Calculated properties

Crystal  Case  Functional  Remark  Result  observed
anti-NiAs-type RhB  -  r²SCAN  -  a-axis lattice constant 3.361 Å; unit cell dimension c 4.127 Å  a = 3.309, c = 4.224 Å (hexagonal)
wurtzite GaN alloyed with La at 33.3% of the cation sites  film orientation (0001), +3% biaxial strain, Ga32La16N48 simulation cell, one quasi-random structure  PBEsol  not checked against measurements  unit-cell parameter a 3.534 Å; c-axis length 5.343 Å  -